Calculated properties

[r2SCAN-D4/SMD//B3LYP-D4] aqueous-phase HF attack cleaving the Ti–N linkage of the Ti(OH)₃-NH₂ cluster representing an oxidized titanium nitride surface, 3 extra explicit H2O, [etchant] = 1 M, incoming ligand coordinates to the metal first (remark: this method missed its lab check; includes the metal's uptake of water; the metal may hold too few waters): Gibbs energy of the first transition state relative to the separated reactants (Ti-F forms, 25 °C) = -2.1 kJ/mol
[LC-ωPBE-D3(BJ)/SMD//B3LYP-D4] aqueous reaction of the H₂F₃⁻ ion with BF₂-OSi(OH)₃ (a model cluster for borosilicate glass) that breaks the B–O bond, associative pathway, 3 additional explicit waters, etchant concentration 1 mol/L (remark: this method missed its lab check; no saddle was found, so a constrained structure stands in for it): Gibbs energy of the first transition state relative to the separated reactants (B-O forms and 2 H transfers, 25 °C) = 17.3 kJ/mol
[ωB97M-V/SMD//B3LYP-D4] Ge–Ge bond-breaking reaction of N(CH₃)₄⁺/OH⁻ with Ge(GeH₃)₃-GeH₃, a cluster model for germanium, in water, explicit solvation by 3 extra waters, 1 molar etchant in preassociated form, direct channel, not via an adduct (remark: this method missed its lab check; no saddle was found, so a constrained structure stands in for it): Gibbs energy of the first transition state relative to the separated reactants (Ge-O forms and Ge-Ge breaks, 25 °C) = 90.9 kJ/mol
[ωB97M-V/SMD//B3LYP-D4] Si-Br bond cleavage in Si(SiH₃)₃-Br (cluster model of halogen-etched Si) by aqueous HF₂⁻, 1 explicit waters beyond the reactants, c(etchant) = 1 mol/L, associative (remark: this method missed its lab check; no saddle was found, so a constrained structure stands in for it; in ωB97M-V/SMD it lies below a neighboring minimum, so is no barrier from that side; with so few waters the separated reactants lie too high, so the etchant seems too reactive): Gibbs energy of the first transition state relative to the separated reactants (Si-F forms, 25 °C) = 27.2 kJ/mol
[ωB97M-V/C-PCM//B3LYP-D4] aqueous cleavage of the Si-Cl bond of Si(SiH3)3-Cl (a cluster model of silicon after a halogen's etch) by HO2⁻ (keeping its O-O bond), associative pathway, 3 additional explicit waters, etchant concentration 1 mol/L (remark: this method missed its lab check; no saddle was found, so a constrained structure stands in for it): Gibbs energy of the first transition state relative to the separated reactants (Si-O forms, 25 °C) = 20.5 kJ/mol
[DLPNO-CCSD(T)/CBS//B3LYP-D4 plus ωB97M-V/SMD solvation] OH⁻-induced splitting of SiF₃-OSiH₃ (SiO₂ model cluster) at its Si–O bond under aqueous conditions, associative pathway, 4 additional explicit waters, etchant concentration 1 mol/L (remark: this method missed its lab check; no saddle was found, so a constrained structure stands in for it; in ωB97M-V/SMD it lies below a neighboring minimum, so is no barrier from that side): Gibbs energy of the first transition state relative to the separated reactants (Si-O forms and H transfer, 25 °C) = 33.2 kJ/mol
[r2SCAN-D4/SMD//B3LYP-D4] aqueous cleavage of the Si-H bond of Si-H on the dimer of a nine-atom cage cut from Si(100) and capped with H (a cluster model of silicon) by HF2⁻ with NH4⁺, 3 additional explicit water molecules, 1 M preassociated etchant, associative pathway (remark: this method missed its lab check; the vibrations don't confirm a saddle): Gibbs energy of the first transition state relative to the separated reactants (Si-F forms and 2 H transfers, 25 °C) = 87.3 kJ/mol
[r2SCAN-D4/SMD//B3LYP-D4] attack by H₃PO₄(aq) on the SiON model cluster SiF₃-OSi(NH₂)₃ with rupture of the Si–O bond, associative pathway, 3 additional explicit waters, etchant concentration 1 mol/L (remark: this method missed its lab check; no saddle was found, so a constrained structure stands in for it): Gibbs energy of the first transition state relative to the separated reactants (Si-O forms, 25 °C) = -6.3 kJ/mol
[ωB97M-V/C-PCM//B3LYP-D4] oxidation of SiH(SiH₃)F-SiH₃ (a cluster analogue of silicon) at its Si-Si linkage by H₂O₂ plus HCl in aqueous media, 3 more explicit waters, c(etchant) = 1 mol/L, etchant preassembled, oxidation in multiple steps (remark: this method missed its lab check; in ωB97M-V/SMD it lies below a neighboring minimum, so is no barrier from that side): Gibbs energy of the first transition state relative to the separated reactants (Si-O forms and H transfer, 25 °C) = 68.8 kJ/mol